| crystal | system | method | remark | log10 γ (reaction probability per gas-phase collision with the surface, no blocking by the layer, 300 °C) |
|---|---|---|---|---|
| SiHCl₃* scission to SiCl₃* + H* on Si-terminated IrSi (011) (axis convention b < a < c) precovered by 5.1 F nm⁻² | 1.57 nm² of surface per periodic cell | harmonic transition-state theory on RPBE//rev-vdW-DF2 | any barrier to entering the layer is left out; may be too fast, as any rise to the separated fragments isn't counted | -13.2 |
| surface reaction MoO₂Br₂* → MoO₂Br* + Br* on silicon-terminated Mo₃Si(110) precovered with 3.7 N(CH₃)₂/nm² | 1.35 nm² of surface per periodic cell | harmonic transition-state theory on rev-vdW-DF2 | this method missed its lab check on clean surfaces' barriers; the barrier may be too high, as the path starts above the reactants' lowest state; the layer rearranges into a higher form than its reference, and a lower one may exist; the search may have missed a lower arrangement of the layer; may be too fast, as any rise to the separated fragments isn't counted | 0.0 |
| reaction Rh(EtCp)(cod)* → Rh(EtCp)* + cod* on Rh(211) precovered with 11.2 H per nm² | 1.78 nm² cell, cod: 1,5-cyclooctadiene | harmonic transition-state theory on RPBE//rev-vdW-DF2 | the barrier may be too high, as the path starts above the reactants' lowest state; a lower path, on which other bonds change too, may exist; DFT didn't follow the whole path; may be too fast, as any rise to the separated fragments isn't counted | -31.9 |
| the reaction HCHO* → HCO* + H* on Mo(110) precovered with 6.2 Br per nm² | 1.12 nm² cell | harmonic transition-state theory on r2SCAN+rVV10//rev-vdW-DF2 | the same calculation in rev-vdW-DF2 missed its lab check on clean surfaces' barriers; any barrier to entering the layer is left out | 0.0 |
| dissociation of adsorbed SiH₃N(CH₃)₂ into adsorbed N(CH₃)₂ and SiH₃ on the Si-terminated (112) surface of tetragonal MoSi₂ carrying 8.1 Cl atoms per nm² | 1.24 nm² of surface per periodic cell | harmonic transition-state theory on RPBE//rev-vdW-DF2 | the layer has a lower arrangement that the search missed; the surface itself rearranges; the layer rearranges into a higher form than its reference, and a lower one may exist; may include a further rebuilding of the surface; may be too fast, as any rise to the separated fragments isn't counted | -48.9 |
| SiH₃N(CH₃)₂* → N(CH₃)₂* + SiH₃* step on Si-terminated C54 TiSi₂(111) at an F pre-coverage of 13.2 nm⁻² | 1.36 nm² of surface per periodic cell | harmonic transition-state theory on r2SCAN+rVV10//rev-vdW-DF2 | the same calculation in rev-vdW-DF2 missed its lab check on clean surfaces' barriers; the layer has a lower arrangement that the search missed; the barrier may be too high, as the path starts above the reactants' lowest state; the surface itself rearranges; counts from the reactant's rearranged layer; the top may be too high, as its layer is in a higher form than the reactant's; the search may have missed a lower arrangement of the layer; may include a further rebuilding of the surface; the layer is metastable; any barrier to entering the layer is left out; may be too fast, as any rise to the separated fragments isn't counted | -6.9 |
| reaction Ir(MeCp)(cod)* → Ir(cyclo[C(CH2)CHCHCHCH])(cod)* + H* on Ir(111) precovered with 5.6 CO per nm² | 1.61 nm² cell, cod: 1,5-cyclooctadiene | harmonic transition-state theory on RPBE//rev-vdW-DF2 | any barrier to entering the layer is left out; may be too fast, as any rise to the separated fragments isn't counted | -22.1 |
| reaction Ru(acac)2(CO)2* → Ru(acac)(CO)2* + acac* on Al-terminated RuAl(100) precovered with 1.9 acac per nm² | 1.61 nm² cell, acac: acetylacetonate | harmonic transition-state theory on r2SCAN+rVV10//rev-vdW-DF2 | the same calculation in rev-vdW-DF2 missed its lab check on clean surfaces' barriers; the barrier may be far too high, as the path may not begin at the reactant's lowest pose; any barrier to entering the layer is left out; may be too fast, as any rise to the separated fragments isn't counted | 0.0 |
| the reaction Ru(EtCp)(dmpd)* → Ru(cyclo[C(CH2CH3)CCHCHCH])(dmpd)* + H* on Ru(10-15) precovered with 5.9 NH per nm² | 1.69 nm² cell, dmpd: 2,4-dimethylpentadienyl | harmonic transition-state theory on RPBE//rev-vdW-DF2 | the layer rearranges into a higher form than its reference, and a lower one may exist; the search may have missed a lower arrangement of the layer; may be too fast, as any rise to the separated fragments isn't counted | -25.7 |
| reaction Al(C2H5)3* → Al(C2H5)2* + C2H5* on Al/Ni-terminated NiAl(110) precovered with 2.4 dmap per nm² | 1.64 nm² cell, dmap: 1-dimethylamino-2-propoxide | harmonic transition-state theory on r2SCAN+rVV10//rev-vdW-DF2 | the same calculation in rev-vdW-DF2 missed its lab check on clean surfaces' barriers; the layer has a lower arrangement that the search missed; the saddle has no imaginary mode on a rigid slab; any barrier to entering the layer is left out; may be too fast, as any rise to the separated fragments isn't counted | -9.4 |
| SiH₃Cl(ads) → SiH₂Cl(ads) + H(ads) on TaSi₂(10-12) (Si termination, F precoverage 15.7 nm⁻²) | 1.53 nm² of surface per periodic cell | harmonic transition-state theory on r2SCAN+rVV10//rev-vdW-DF2 | the same calculation in rev-vdW-DF2 missed its lab check on clean surfaces' barriers; the layer has a lower arrangement that the search missed; the surface itself rearranges; counts from the reactant's rearranged layer; the top may be too high, as its layer is in a higher form than the reactant's; the search may have missed a lower arrangement of the layer; may include a further rebuilding of the surface; the saddle is mainly another motion than the bond's breaking | -9.8 |
| decomposition of adsorbed WOCl₄ to adsorbed WOCl₃ and adsorbed Cl on silicon-terminated tetragonal WSi₂(112) with 6.4 preadsorbed chlorine atoms per square nanometer | 1.24 nm² of surface per periodic cell | harmonic transition-state theory on rev-vdW-DF2 | this method missed its lab check on clean surfaces' barriers; the layer has a lower arrangement that the search missed; the surface itself rearranges; may include a further rebuilding of the surface; any barrier to entering the layer is left out; only an estimate, as no saddle converged; may be too fast, as any rise to the separated fragments isn't counted | -6.2 |